Calculated properties

PBEsol gives wurtzite AlN with 33.3% In on the cation sublattice ((0001) film, +2% biaxial strain, Al₃₂In₁₆N₄₈ SQS cell, homogeneous polarization switching via the h-BN-like structure) (remark: the same calculation in r2SCAN+rVV10 missed its lab check; real films switch at far lower fields) an Ec,int from the path's maximum slope, forward direction of 29.8 MV/cm and a backward intrinsic coercive field (maximum-slope estimate from the switching path) of 30.3 MV/cm. HSE06 ΔSCF on r2SCAN+rVV10 geometries predicts that a Hf atom (in Cl3Hf; bonded to 3 Cl, and to Si of the surface) of the adsorbed product of the step Si-H* + HfCl4 → Si-HfCl3* + HCl on H/Si₀.₅Ge₀.₅(100)-(2×1) with two H per dimer, one on each atom (areal coverage of 0.82 per square nanometer) (remark: not checked against measurements; one random arrangement of the alloy; the product may have lower forms; less sure, as electrons probably drifted into a level that the hole pulls down; less sure for a transition metal in a compound) has a shift in Hf 4f7/2 core ionisation energy relative to hafnium attached to 4 Cl in HfCl₄ gas of -2.75 eV. transition-state theory on rev-vdW-DF2//r2SCAN+rVV10 gives MoCl5 adsorbed on a full inhibitor layer of (dimethylamino)trimethylsilane (bound by SiMe3(NMe2) + H* → SiC3H9* + C2H7N; 3.0 per nm²) on hydroxylated monoclinic ZrO2(-111), with 4.5 bridging OH per nm² (1.33 nm² cell, gas at 10 Pa) (remark: not checked against measurements; with estimated vibrations) a log10 of the equilibrium fractional coverage by the intact molecule at 400 °C, ignoring reactions of -10.7. PBEsol on r2SCAN+rVV10 geometries predicts that a rutile TiO₂/HfO₂ (001) superlattice (1 and 3 cation planes in turn, stress-free, space group Cmmm, the ideal rutile cell's axes a ≤ b) (remark: not checked against measurements) has a mean Z*aa(Hf) of 5.54 e, an avg. Hf Born effective charge (BEC, bb component) of 5.54 e, an average Born effective charge of Hf along the c axis of 6.53 e, a mean Z*aa(Ti) of 5.86 e, an avg. Ti Born effective charge (BEC, bb component) of 5.86 e and an average Born effective charge of Ti along the c axis of 6.58 e.